DFT results

PBE0-D3(BJ)//ωB97X-D3(BJ) run on protonolysis reaction GeH₄(g) + CH₃CH₂OH(g) → GeH₃OCH₂CH₃(g) + H₂(g) finished: heat of reaction ΔH at 298 K = -7.4 kJ mol⁻¹
HISS run on gallium on the aluminum site near the interface of a-Al₂O₃ on a-InGaZnO₄, 4.9 Å into the amorphous Al2O3 from interface 2, at a site bonded to 5 O, Fermi level at the VBM of amorphous InGaZnO4, against α-Ga and fcc Al (remark: one site in one model; a hybrid's energy for a metal is a doubtful reference; not checked against measurements) finished: ΔE_f, charge state 0 = 3.13 eV
LC-ωPBE-D3(BJ)/SMD//B3LYP-D4 with no outer waters run on ligand-exchange equilibrium [WO₂(HPO₄)(OH)(H₂O)₂]⁻ + H₃PO₄ ⇌ [WO₂(H₂PO₄)₂(OH)(H₂O)]⁻ + H₂O in water, ligand, in any protonation state: phosphate (remark: not checked against measurements, and ωB97M-V/SMD's mean absolute error on binding constants is 9.3 log units) finished: log K_eq at 25 °C = 7.8
r2SCAN+rVV10//rev-vdW-DF2 run on cleavage of Si₂H₆* into SiH₃SiH₂* + H* on a NbSi₂(101̄2) slab terminated by Si and pre-covered by 7.8 CH₃O per nm², surface cell area 1.53 nm² (remark: the same calculation in rev-vdW-DF2 missed its lab check on clean surfaces' barriers; the surface itself rearranges; the barrier may be far too high, as the top wasn't joined to the reactant; no saddle, as the path falls straight to the products) finished: maximum energy along the proposed reaction path, relative to the gas-phase reactant = 0.86 eV
r2SCAN on r2SCAN+rVV10 geometries run on H/Si₀.₅Ge₀.₅(100)-(2×1) with two H per dimer, one on each atom, F atom (in F5W; bonded to W; one of 5 alike) of the adsorbed product of the step Si-H* + WF6 → Si-WF5* + HF, coverage 0.82 × 10¹⁴ cm⁻² (remark: one random arrangement of the alloy; the product may have lower forms; less sure, as electrons probably drifted into a level that the hole pulls down) finished: net Bader charge of the core-ionized fluorine atom, core-hole charge included = 0.03 e, adsorbate's uptake of Bader electrons in response to core ionisation (overstates the charge transfer) = 0.51
HSE run on wurtzite GaN in P63mc, Al on Ga's site next to Li on Ga's site, charge -1, spin 1/2, about C1 symmetry, nucleus: N with 4 Ga at 1.95 to 1.96 Å, 2.99 Å from the atom with the most spin, the lower in isotropic coupling's size of 2 such finished: ¹⁴N principal hyperfine coupling constant (smallest in magnitude) = 1.55 MHz, ¹⁴N HFC principal value A_ii (second largest in magnitude) = 1.58 MHz, ¹⁴N HFC tensor principal value of greatest magnitude = 8.90 MHz, core contribution to A_iso(¹⁴N) = -2.33 MHz
LDA run on Zn-Hf co-doped h-BN-like Al₀.₆₇Sc₀.₃₃N (2.08% Zn, 2.08% Hf of cation sites), constrained to be planar, zero external stress, random alloy modelled by one Al₃₀Sc₁₆HfZnN₄₈ SQS (remark: not checked against measurements) finished: energy referenced to the wurtzite polymorph = 25.3 meV per formula unit
r2SCAN+rVV10 run on α-cristobalite SiO₂(101) with a single-silanol density of 4.9 nm⁻², band of the antisymmetric C-H stretch of CH3 bonded to Al (8 modes per cell) at the reacting site after the step O-SiMe3* + Al2Me6 → O-Al2Me5* + SiMe4 (earlier: SiMe3(NMe2) binds at O-H and loses NMe2 as HNMe2), cell area 1.6 nm² (remark: such values missed their lab check in r2SCAN+rVV10; the product may have lower forms) finished: intensity-weighted ⟨ν̃_harm⟩ = 3073 cm-1, anharmonic vibrational frequency in the Morse approximation = 2944 cm-1, harmonic freq. (deuterated, H → D) = 2270 cm-1
RPBE-D3//r2SCAN+rVV10 run on atomic N adsorbed on Si(111), with one OH on each top Si atom, coverage of 0.87 × 10¹⁴ cm⁻² (remark: not checked against measurements; a self-trapped state could be lower; the gap nearly closes, so it's sensitive to the cell and method; an idealized termination; a bond of the surface opens) finished: electronic adsorption energy ΔE_ads, exothermic negative = -4.31 eV, ΔE_ads relative to ½ N₂(g) = 0.75 eV
RPBE//rev-vdW-DF2 run on reaction Si3H8* → SiH3SiH2* + SiH3* on Si-terminated CoSi2(111) precovered with 0.7 iPr-dad per nm², 1.49 nm² cell, iPr-dad: 1,4-diisopropyl-1,4-diazabutadiene (remark: not checked against measurements) finished: surface reaction energy ΔE, each adsorbate in its own cell = -1.30 eV
rev-vdW-DF2 run on the reaction cyclo[CH(SiI3)CHCHCHCH]* → (Cp)* + SiI3* on Si-terminated HfSi(210) (axes b < c < a) (remark: it probably has a faster way to split; further bonds break past the saddle) finished: Si-C bond length in the transition state (breaking bond) = 2.66 Å, TS imaginary mode frequency with a frozen slab (absolute value) = 154 cm-1, q_ads(TS), net Bader charge = -1.22 e, ZPE correction to the forward barrier = -0.04 eV
PBEsol on r2SCAN geometries run on Ti₅Si₃ in P6₃/mcm, Be diffusing by the vacancy mechanism, at a Ti lattice site with a paired Ti vacancy, rich limits bounded by the pure elements or by spontaneously forming vacancies, no competing compounds included (remark: the same calculation in r2SCAN missed its lab check; an upper bound; diffusion in real samples may be far faster) finished: Ti-rich activation energy for diffusion via equilibrium vacancies = 5.40 eV, Si-rich activation energy for diffusion via equilibrium vacancies = 4.05 eV
r2SCAN with semicore states run on a-In-Zn-O (cation ratio In:Zn = 5:1), O atom (bonded to 3 In at 2.07 to 2.14 Å), defect-free, melt-quenched sample 4 (remark: such values missed their lab check; a learned potential made the glass) finished: oxygen-17 quadrupolar coupling C_Q = 5.30 MHz
r²SCAN run on diamond (C), Mg_C-B_C complex, charge +1, C3v symmetry, local vibrational mode: the only one, 2-fold degenerate finished: harmonic vibrational frequency shift on substituting ¹⁰B for the defect's ¹¹B = 19.9 cm-1
PBEsol on r2SCAN geometries run on orthorhombic Hf0.5Zr0.5O2 between TiN(111) electrodes with 5.6 more O per nm², N on O's site (1.3 Å outside the electrode's outer plane that the polarization points away from; nearest its centre are N at 0.0 Å, Ti at 2.1 Å and Ti at 2.1 Å) in a stack (remark: atoms' shifts narrowly missed their lab check; one small model of the interface; the oxide has a head-to-head domain wall) finished: defect-induced initial-state Ti 2p binding-energy shift averaged over 3 atoms 2.1 Å from the defect center = -0.05 eV, change in initial-state Zr 3d binding energy caused by the defect at one atom 2.1 Å from its centre = -0.44 eV, defect-induced initial-state O 1s binding-energy shift averaged over 2 atoms 2.9 Å from the defect center = -0.08 eV, defect-induced N 1s BE shift without final-state effects (mean of 2 atoms 3.0 Å from the defect center, lower signed value of the 2 site types there) = -0.02 eV, change in N 1s binding energy on introducing the defect (initial-state model, single atom, higher in value of 2 kinds of site 3.0 Å from the defect centre) = 0.02 eV, defect-induced initial-state O 1s binding-energy shift averaged over 5 atoms 3.0 Å from the defect center = -0.05 eV
r²SCAN run on amorphous InGaZnO_x (In/Ga/Zn molar ratio 10/1/1), O atom (bonded to 4 In; 3.94 Å from the defect) at interstitial H (charge -1; as H on metal; nearest metals In at 1.8 Å, In at 2.6 Å, In at 2.9 Å, In at 3.0 Å and In at 3.1 Å) (remark: not checked against measurements; a learned potential made the glass; the structure isn't a minimum in HSE06; usually not the lowest form at this charge; without the cell's charged background, about 0.2 eV higher per unit of positive charge; with the core hole its sign may differ) finished: initial-state ΔBE(O 1s) vs. the O mean in the defect-free film = 0.07 eV, defect-induced initial-state shift in the O 1s binding energy of the same atom = -0.03 eV